Ta4N5 (I4/m), neutral N vacancy, the lowest of the inequivalent N sites, removed N referred to the pure element / RPBE on rescaled r2SCAN geometries (remark: not checked against measurements) / energy of formation: 2.14 eV